Compound, Space group, System, Functional, Remark, Result
calcium platinum nitride (CaPtN), #131, +4.5% biaxial strain parallel to (110), r2SCAN meta-GGA, -, lowest q = 0 optical phonon frequency ν_opt (minus sign if imaginary) 47.65 cm^-1
ordered Mg0.5Zn0.5TlF3, #225, -, GGA-PBEsol, doubtful, directional harmonic mean hole mass ⟨1/m_h*⟩⁻¹ 1.683 m_e